Simulation summary

Q: What does rev-vdW-DF2 give for Ru(CH2C(CH)CH2)(CO)3 adsorbed on Ru(0001) (remark: this method missed its lab check; a ligand is bound by another atom than usual)?
A: The formation energy (against Ru(s), CH4(g), H2O(g) and H2(g)) is 6.57 eV.

Q: What does RPBE//rev-vdW-DF2 give for Mo(CH3)Cl3/Mo(111) (remark: the same calculation in rev-vdW-DF2 missed its lab check; some starts fell apart, so it may be short-lived)?
A: The formation energy (against Mo(s), CH4(g), HCl(g) and H2(g)) is -3.61 eV.

Task: estimate the DD-PBE0 result for interstitial chlorine in amorphous InGaZnO4 quenched at 270 K/ps (EF = E_CBM, with respect to ½Cl2, site geometry at charge -1: chloride ion, d(Cl–In) = 2.58 and 2.71 Å) (remark: a learned potential made the glass; not checked against measurements; one site in one model).
Answer: formation energy (charge -1) -2.01 eV

Q: What does RPBE on r²SCAN geometries give for a neutral Rh vacancy in Rh (Fm-3m) (remark: not checked against measurements)?
A: The formation energy is 1.76 eV.